First-principles data

At the transition-state theory on RPBE//r2SCAN+rVV10 level, the reaction NH3 → NH2* + H* (dissociative adsorption) on bare Re(0001) (1.05 nm² cell) (remark: r2SCAN+rVV10 missed its lab check on barriers) shows a decadic logarithm of the rate per available site in 1/s, from the gas phase over the barrier, at 1 Torr and 300 °C of -2.6, a decadic logarithm of the rate per available site in 1/s, from the gas phase over the barrier, at 1 Torr and 400 °C of -1.8, a log10(k/s⁻¹) from the adsorbed state at 100 °C of -2.1, a log10(k/s⁻¹) from the adsorbed state at 200 °C of 1.0, a log10(k/s⁻¹) from the adsorbed state at 300 °C of 3.0 and a log10(k/s⁻¹) from the adsorbed state at 400 °C of 4.5.

At the transition-state theory on rev-vdW-DF2//r2SCAN+rVV10 level, the reaction O-InMe2* + O3 → O-InMe(CH2-OOOH)* (oxidant's insertion; following O-H* + InMe3 → O-InMe2* + CH4; the grafted In is bonded to one O and one OH of the surface) on hydroxylated bixbyite In2O3(111) surface with a bridging OH density of 3.4 nm⁻² (1.78 nm² supercell) (remark: not checked against measurements; a higher saddle may lie on the way; a lower path may exist; one determinant describes ozone poorly) shows a decadic logarithm of the rate per available site in 1/s, from the gas phase over the barrier, at 1 Torr and 100 °C of -1.4, a decadic logarithm of the rate per available site in 1/s, from the gas phase over the barrier, at 1 Torr and 200 °C of -0.8, a decadic logarithm of the rate per available site in 1/s, from the gas phase over the barrier, at 1 Torr and 300 °C of -0.4, a decadic logarithm of the rate per available site in 1/s, from the gas phase over the barrier, at 1 Torr and 400 °C of 0.0, a log10(k/s⁻¹) from the adsorbed state at 100 °C of 4.9 and a log10(k/s⁻¹) from the adsorbed state at 200 °C of 6.8.

At the transition-state theory on HSE06-D3(BJ)//r2SCAN+rVV10 with a ωB97M-V cluster correction level, the reaction SiH2Cl2(g) → SiH2Cl* + Cl* (dissociative adsorption; SiH2Cl goes to the Ge atom and Cl to the Ga atom) at the two atoms of one dimer (bare Ge and bare Ga) on otherwise hydrogen-covered germanium (001)-(2×1) surface (2.56 nm² supercell) (remark: r2SCAN+rVV10 missed its lab check on barriers) shows a decadic logarithm of the rate per available site in 1/s, from the gas phase over the barrier, at 1 Torr and 300 °C of -0.3, a decadic logarithm of the rate per available site in 1/s, from the gas phase over the barrier, at 1 Torr and 400 °C of -0.1, a decadic logarithm of the rate per available site in 1/s, from the gas phase over the barrier, at 1 Torr and 500 °C of 0.2, a log10(k/s⁻¹) from the adsorbed state at 300 °C of 5.5, a log10(k/s⁻¹) from the adsorbed state at 400 °C of 6.5 and a log10(k/s⁻¹) from the adsorbed state at 500 °C of 7.3.

According to transition-state theory on HSE06-D3(BJ)//r2SCAN+rVV10 with a ωB97M-V cluster correction, the reaction O-GeCl3* + NH3 → O-GeCl2(NH2)* + HCl (co-reactant's ligand exchange; following O-H* + GeCl4 → O-GeCl3* + HCl; the grafted Ge is bonded to one O of the surface) on (101)-oriented alpha-cristobalite SiO2 with a silanol number of 4.9 OH/nm2 (all single silanols) (cell area 1.63 nm²) (remark: r2SCAN+rVV10 missed its lab check on barriers; the products lie above the transition state) has a decadic logarithm of the rate of passage over the barrier (s⁻¹ per empty site) starting from gas at 1 Torr and 100 °C of 1.2, a decadic logarithm of the rate of passage over the barrier (s⁻¹ per empty site) starting from gas at 1 Torr and 200 °C of 1.2, a decadic logarithm of the rate of passage over the barrier (s⁻¹ per empty site) starting from gas at 1 Torr and 300 °C of 1.1, a decadic logarithm of the rate of passage over the barrier (s⁻¹ per empty site) starting from gas at 1 Torr and 400 °C of 1.2, a log10(k/s⁻¹) from the adsorbed state at 100 °C of 3.0 and a log10(k/s⁻¹) from the adsorbed state at 200 °C of 5.0.

At the transition-state theory on RPBE//r2SCAN+rVV10 level, the etch step (*Ge)2GeCl2 + HCl(g) → (*Ge)GeCl3 + *GeH (HCl breaking the Ge-Ge back bond; once the site has reacted with 1 HCl) on H-terminated Ge(111) (one H per surface Ge atom) (cell area 1.25 nm²) (remark: r2SCAN+rVV10 missed its lab check on barriers) shows a log base 10 of the number of barrier crossings per second per open site from the gas at 25 °C and 1 Torr of -27.8, a log base 10 of the number of barrier crossings per second per open site from the gas at 250 °C and 1 Torr of -14.4 and a log base 10 of the number of barrier crossings per second per open site from the gas at 600 °C and 1 Torr of -7.2.

According to transition-state theory on rev-vdW-DF2//r2SCAN+rVV10, the reaction OH* + NH3 → NH2* + H2O (surface group's replacement) on hydroxylated anatase TiO2(001), with 4.7 terminal OH per nm² (1.28 nm² cell) (remark: not checked against measurements; a barrierless path may exist; the barrier may be largely the molecule's release from another site; the products lie above the transition state) has a decadic logarithm of the rate per available site in 1/s, from the gas phase over the barrier, at 1 Torr and 100 °C of -4.9, a decadic logarithm of the rate per available site in 1/s, from the gas phase over the barrier, at 1 Torr and 200 °C of -3.4, a decadic logarithm of the rate per available site in 1/s, from the gas phase over the barrier, at 1 Torr and 300 °C of -2.4, a decadic logarithm of the rate per available site in 1/s, from the gas phase over the barrier, at 1 Torr and 400 °C of -1.6, a log10(k/s⁻¹) from the adsorbed state at 100 °C of -2.6 and a log10(k/s⁻¹) from the adsorbed state at 200 °C of 0.6.

At the transition-state theory on RPBE//r2SCAN+rVV10 level, the reaction O-H* + Si2H6 → O-SiH3* + SiH4 (first ligand exchange) on hydroxylated monoclinic-phase HfO2(-111) at 2.3 terminal plus 2.3 bridging OH per nm² (cell area 1.31 nm²) (remark: r2SCAN+rVV10 missed its lab check on barriers; this method's largest rise lies between other states) shows a decadic logarithm of the rate of passage over the barrier (s⁻¹ per empty site) starting from gas at 1 Torr and 100 °C of -15.6, a decadic logarithm of the rate of passage over the barrier (s⁻¹ per empty site) starting from gas at 1 Torr and 200 °C of -12.2, a decadic logarithm of the rate of passage over the barrier (s⁻¹ per empty site) starting from gas at 1 Torr and 300 °C of -9.9 and a decadic logarithm of the rate of passage over the barrier (s⁻¹ per empty site) starting from gas at 1 Torr and 400 °C of -8.3.

At the transition-state theory on HSE06-D3(BJ)//r2SCAN+rVV10 level, the etch step SOCl2(g) → Cl (on 1 Ga) + SOCl (on 1 As) (SOCl2 breaking its S-Cl bond) on clean GaAs(110) (cell area 1.35 nm²) (remark: not checked against measurements; a lower path may exist) shows a log base 10 of the number of barrier crossings per second per open site from the gas at 600 °C and 1 Torr of 4.1, a log10(k/s⁻¹) for barrier crossing from the adsorbed state at 25 °C of 10.3, a log10(k/s⁻¹) for barrier crossing from the adsorbed state at 250 °C of 11.2 and a log10(k/s⁻¹) for barrier crossing from the adsorbed state at 600 °C of 11.7.

At the transition-state theory on RPBE//r2SCAN+rVV10 level, the etch step (*Si)3Si(OH) + H2O(g) → (*Si)2Si(OH)2 + *SiH (H2O breaking the Si-Si back bond) on Si(111), with one OH on each top Si atom (1.15 nm² cell) (remark: r2SCAN+rVV10 missed its lab check on barriers) shows a log base 10 of the number of barrier crossings per second per open site from the gas at 25 °C and 1 Torr of -28.6, a log base 10 of the number of barrier crossings per second per open site from the gas at 250 °C and 1 Torr of -15.8, a log base 10 of the number of barrier crossings per second per open site from the gas at 600 °C and 1 Torr of -8.9, a log10(k/s⁻¹) for barrier crossing from the adsorbed state at 25 °C of -22.4, a log10(k/s⁻¹) for barrier crossing from the adsorbed state at 250 °C of -7.4 and a log10(k/s⁻¹) for barrier crossing from the adsorbed state at 600 °C of 0.6.

According to transition-state theory on RPBE//r2SCAN+rVV10, the reaction OH* + N2H4 → NHNH2* + H2O (surface group's replacement) on hydroxylated hexagonal La2O3(0001), with 10.0 OH per nm² (1.20 nm² cell) (remark: not checked against measurements; the barrier may be largely the molecule's release from another site; the products lie above the transition state; the saddle may be that of another motion) has a decadic logarithm of the rate per available site in 1/s, from the gas phase over the barrier, at 1 Torr and 100 °C of -12.0, a decadic logarithm of the rate per available site in 1/s, from the gas phase over the barrier, at 1 Torr and 200 °C of -9.3, a decadic logarithm of the rate per available site in 1/s, from the gas phase over the barrier, at 1 Torr and 300 °C of -7.5 and a decadic logarithm of the rate per available site in 1/s, from the gas phase over the barrier, at 1 Torr and 400 °C of -6.2.

According to transition-state theory on RPBE//r2SCAN+rVV10, the ligand transfer F* + SiCl3(CH3) → Cl* + SiFCl2(CH3), which hands Cl to a top Sn atom (originally bonded to 6 F) on SnF4(001) (1.65 nm² cell) (remark: r2SCAN+rVV10 missed its lab check on barriers) has a log10 of the rate in s⁻¹ at which a free site reacts over the barrier with the gas at 1 Torr, 150 °C of -19.5, a log10 of the rate in s⁻¹ at which a free site reacts over the barrier with the gas at 1 Torr, 250 °C of -15.8 and a log10 of the rate in s⁻¹ at which a free site reacts over the barrier with the gas at 1 Torr, 350 °C of -13.2.

According to transition-state theory on HSE06-D3(BJ)//r2SCAN+rVV10 with a CCSD(T) cluster correction, the etch step (*C)3Si• + SF4(g) → (*C)3SiF + SF3(g) (the dangling bond taking F from SF4) on 4H-SiC(0001) slab whose top-layer Si atoms are each capped with a single H (cell area 0.98 nm²) (remark: this method missed its lab check on barriers; on the hexagonally stacked one of this polytype's two terraces; semilocal DFT tends to lower or remove radicals' barriers) has a log base 10 of the number of barrier crossings per second per open site from the gas at 25 °C and 1 Torr of -8.5, a log base 10 of the number of barrier crossings per second per open site from the gas at 250 °C and 1 Torr of -3.8, a log base 10 of the number of barrier crossings per second per open site from the gas at 600 °C and 1 Torr of -1.0, a log10(k/s⁻¹) for barrier crossing from the adsorbed state at 25 °C of 0.0 and a log10(k/s⁻¹) for barrier crossing from the adsorbed state at 250 °C of 5.6.

At the transition-state theory on RPBE//r2SCAN+rVV10 level, the reaction Si3H8(g) → SiH(SiH3)2* + H* (dissociative adsorption; SiH(SiH3)2 goes to the Sn atom and H to the Ge atom) at neighbouring atoms of two dimers in one row (bare Ge and bare Sn) on clean Ge(001)-(2×1) (2.56 nm² supercell) (remark: r2SCAN+rVV10 missed its lab check on barriers; a state with two lone dangling bonds may have a lower, spin-polarized form) shows a decadic logarithm of the rate per available site in 1/s, from the gas phase over the barrier, at 1 Torr and 300 °C of -7.4, a decadic logarithm of the rate per available site in 1/s, from the gas phase over the barrier, at 1 Torr and 400 °C of -6.2 and a decadic logarithm of the rate per available site in 1/s, from the gas phase over the barrier, at 1 Torr and 500 °C of -5.3.

At the transition-state theory on rev-vdW-DF2//r2SCAN+rVV10 level, the etch step CH2F2(g) → CH2F (on 1 S) + F (on 1 Zn) (CH2F2 breaking its C-F bond) on bare zinc-blende ZnS(110) (1.22 nm² supercell) (remark: not checked against measurements) shows a log10 of the rate in s⁻¹ at which a free site reacts over the barrier with the gas at 1 Torr, 25 °C of -14.7, a log10 of the rate in s⁻¹ at which a free site reacts over the barrier with the gas at 1 Torr, 250 °C of -7.6, a log10 of the rate in s⁻¹ at which a free site reacts over the barrier with the gas at 1 Torr, 600 °C of -3.7, a log10(k/s⁻¹) from the adsorbed state at 25 °C of -8.5, a log10(k/s⁻¹) from the adsorbed state at 250 °C of 0.3 and a log10(k/s⁻¹) from the adsorbed state at 600 °C of 4.9.

According to transition-state theory on rev-vdW-DF2//r2SCAN+rVV10, the etch step *NH + HF(g) → F (on 1 Al) + *NH-H (HF splitting its H-F bond) on AlN (10-10) slab with every top Al bonded to one OH and every top N to one H (0.93 nm² supercell) (remark: not checked against measurements; the surface is metastable, as it has a lower form) has a log10 of the rate in s⁻¹ at which a free site reacts over the barrier with the gas at 1 Torr, 250 °C of -8.3, a log10 of the rate in s⁻¹ at which a free site reacts over the barrier with the gas at 1 Torr, 600 °C of -4.1, a log10(k/s⁻¹) from the adsorbed state at 25 °C of -17.3, a log10(k/s⁻¹) from the adsorbed state at 250 °C of -4.7 and a log10(k/s⁻¹) from the adsorbed state at 600 °C of 2.1.

At the transition-state theory on HSE06-D3(BJ)//r2SCAN+rVV10 with a ωB97M-V cluster correction level, the etch step (*N)Si(OH)3 + H2O(g) → *NH + Si(OH)4(g) (H2O breaking the last Si-N back bond; once the site has reacted with 2 H2O) on OH/NH-terminated β-Si3N4(0001) (6.0 OH/nm², 6.0 NH/nm²) (cell area 1.50 nm²) (remark: r2SCAN+rVV10 missed its lab check on barriers; the reference surface relaxed to a lower form; the surface is metastable, as it has a lower form) shows a log base 10 of the number of barrier crossings per second per open site from the gas at 25 °C and 1 Torr of -22.0, a log base 10 of the number of barrier crossings per second per open site from the gas at 250 °C and 1 Torr of -12.0, a log base 10 of the number of barrier crossings per second per open site from the gas at 600 °C and 1 Torr of -6.5, a log10(k/s⁻¹) for barrier crossing from the adsorbed state at 25 °C of -20.4, a log10(k/s⁻¹) for barrier crossing from the adsorbed state at 250 °C of -6.4 and a log10(k/s⁻¹) for barrier crossing from the adsorbed state at 600 °C of 1.1.

At the transition-state theory on HSE06-D3(BJ)//r2SCAN+rVV10 level, the reaction SiH4(g) → SiH3* + H* (dissociative adsorption; SiH3 goes to the As atom and H to the In atom) at two bonded surface atoms (bare In and bare As) on clean InAs(110) (1.57 nm² cell) (remark: r2SCAN+rVV10 missed its lab check on barriers) shows a decadic logarithm of the rate per available site in 1/s, from the gas phase over the barrier, at 1 Torr and 400 °C of -3.7, a decadic logarithm of the rate per available site in 1/s, from the gas phase over the barrier, at 1 Torr and 550 °C of -2.5, a decadic logarithm of the rate per available site in 1/s, from the gas phase over the barrier, at 1 Torr and 700 °C of -1.7, a log10(k/s⁻¹) from the adsorbed state at 400 °C of 2.6, a log10(k/s⁻¹) from the adsorbed state at 550 °C of 4.2 and a log10(k/s⁻¹) from the adsorbed state at 700 °C of 5.4.

According to transition-state theory on rev-vdW-DF2//r2SCAN+rVV10, the reaction Si-H* + AlCl3 → Si-AlCl2* + HCl (ligand exchange on a hydrogen-ended surface) on Si0.5Ge0.5(100)-(2×1), with one H on each dimer atom (1.22 nm² cell) (remark: not checked against measurements; one random arrangement of the alloy; the products lie above the transition state) has a decadic logarithm of the rate per available site in 1/s, from the gas phase over the barrier, at 1 Torr and 100 °C of -7.2, a decadic logarithm of the rate per available site in 1/s, from the gas phase over the barrier, at 1 Torr and 200 °C of -5.3, a decadic logarithm of the rate per available site in 1/s, from the gas phase over the barrier, at 1 Torr and 300 °C of -4.0, a decadic logarithm of the rate per available site in 1/s, from the gas phase over the barrier, at 1 Torr and 400 °C of -3.0, a log10(k/s⁻¹) from the adsorbed state at 100 °C of -4.6 and a log10(k/s⁻¹) from the adsorbed state at 200 °C of -0.9.

According to transition-state theory on rev-vdW-DF2//r2SCAN+rVV10, the ligand transfer F* + SiCl3(CH3) → Cl* + SiFCl2(CH3), which hands Cl to a top Al atom (originally bonded to 5 F) on α-AlF3(01-12) at its fivefold site (1.92 nm² cell) (remark: r2SCAN+rVV10 missed its lab check on barriers; the products lie above the transition state) has a log10 of the rate in s⁻¹ at which a free site reacts over the barrier with the gas at 1 Torr, 150 °C of 3.5, a log10 of the rate in s⁻¹ at which a free site reacts over the barrier with the gas at 1 Torr, 250 °C of 2.8, a log10 of the rate in s⁻¹ at which a free site reacts over the barrier with the gas at 1 Torr, 350 °C of 2.4, a log10(k/s⁻¹) from the adsorbed state at 150 °C of 8.2, a log10(k/s⁻¹) from the adsorbed state at 250 °C of 8.9 and a log10(k/s⁻¹) from the adsorbed state at 350 °C of 9.4.

According to transition-state theory on r2SCAN+rVV10, the reaction Sb(CH3)3(g) → Sb(CH3)2* + CH3* (dissociative adsorption; Sb(CH3)2 goes to the P atom and CH3 to the Ga atom) at the two atoms of one dimer (bare Ga and bare P) on adsorbate-free GaP(001)-2×4 with mixed dimers (cell area 2.36 nm²) (remark: this method missed its lab check on barriers) has a decadic logarithm of the rate of passage over the barrier (s⁻¹ per empty site) starting from gas at 1 Torr and 400 °C of -3.1, a decadic logarithm of the rate of passage over the barrier (s⁻¹ per empty site) starting from gas at 1 Torr and 550 °C of -2.0, a decadic logarithm of the rate of passage over the barrier (s⁻¹ per empty site) starting from gas at 1 Torr and 700 °C of -1.3, a log10(k/s⁻¹) from the adsorbed state at 400 °C of 0.8, a log10(k/s⁻¹) from the adsorbed state at 550 °C of 2.9 and a log10(k/s⁻¹) from the adsorbed state at 700 °C of 4.4.

According to transition-state theory on r2SCAN+rVV10, the reaction N2H4(g) + C2H5* → N2H3* + C2H6(g) (exchange with a surface group; the molecule's H atom bonds to the surface group's C atom, and the rest of the molecule stays on the surface) at a surface Ga atom on otherwise adsorbate-free GaN(10-10) surface (H on an adjacent N, 1.32 nm² surface cell) (remark: not checked against measurements) has a decadic logarithm of the rate per available site in 1/s, from the gas phase over the barrier, at 1 Torr and 700 °C of 2.1, a decadic logarithm of the rate per available site in 1/s, from the gas phase over the barrier, at 1 Torr and 900 °C of 2.1, a decadic logarithm of the rate per available site in 1/s, from the gas phase over the barrier, at 1 Torr and 1100 °C of 2.1, a log10(k/s⁻¹) from the adsorbed state at 700 °C of 3.6, a log10(k/s⁻¹) from the adsorbed state at 900 °C of 5.3 and a log10(k/s⁻¹) from the adsorbed state at 1100 °C of 6.6.

At the transition-state theory on rev-vdW-DF2//r2SCAN+rVV10 level, the ligand transfer F* + SOCl2 → Cl* + SOFCl, which hands Cl to a top Zr atom (originally bonded to 6 F) on β-ZrF4(-111) (1.80 nm² cell) (remark: r2SCAN+rVV10 missed its lab check on barriers; the barrier may be largely the molecule's release from another site) shows a log10 of the rate in s⁻¹ at which a free site reacts over the barrier with the gas at 1 Torr, 150 °C of -10.5, a log10 of the rate in s⁻¹ at which a free site reacts over the barrier with the gas at 1 Torr, 250 °C of -8.5, a log10 of the rate in s⁻¹ at which a free site reacts over the barrier with the gas at 1 Torr, 350 °C of -7.1, a log10(k/s⁻¹) from the adsorbed state at 150 °C of -3.5, a log10(k/s⁻¹) from the adsorbed state at 250 °C of -0.5 and a log10(k/s⁻¹) from the adsorbed state at 350 °C of 1.5.

According to transition-state theory on RPBE//r2SCAN+rVV10, the reaction H(g) + H* → H2(g) (abstraction by a radical) at a surface C atom on H-terminated diamond(110) (1.07 nm² supercell) (remark: r2SCAN+rVV10 missed its lab check on barriers) has a decadic logarithm of the rate per available site in 1/s, from the gas phase over the barrier, at 1 Torr and 700 °C of 5.3, a decadic logarithm of the rate per available site in 1/s, from the gas phase over the barrier, at 1 Torr and 900 °C of 5.3 and a decadic logarithm of the rate per available site in 1/s, from the gas phase over the barrier, at 1 Torr and 1100 °C of 5.3.

According to transition-state theory on RPBE//r2SCAN+rVV10, the reaction Ga(CH3)3(g) → Ga(CH3)2* + CH3* (dissociative adsorption; Ga(CH3)2 goes to the N atom and CH3 to the Ga atom) at two bonded surface atoms (bare Ga and bare N) on clean GaN(10-10), with one Mg atom in the nearest like top site that isn't bonded to the site (1.32 nm² cell) (remark: r2SCAN+rVV10 missed its lab check on barriers; a lower path may exist) has a decadic logarithm of the rate per available site in 1/s, from the gas phase over the barrier, at 1 Torr and 1100 °C of 0.5.